{"compound": "InAt3", "space_group": "C2/m, #12", "system": "substitutional Mg impurity at the In site, substitution level 1/8", "method": "r2SCAN+D3(BJ)", "ΔE_sub [eV]": -0.49}